At the r²SCAN on r²SCAN+rVV10 geometries level, reacted butanal (inserted into a surface Si-O bond) on non-crystalline SiO2 carrying 4.1 OH per nm² of surface (at a coverage of 0.69/nm²) (remark: one small patch, and a learned potential made the glass; the surface is metastable, as it has a lower form; other products may be lower) shows an adsorbate-induced vacuum level shift relative to the adsorbate-free surface of -0.38 eV.